DFT results

We ran r²SCAN+D3(BJ)-ATM on rhombohedral Ca1 Ga4 P4 S1 [R3m] (remark: doubtful: it includes the strain energy of another functional's geometry) and found that its formation energy is -0.8 eV/atom.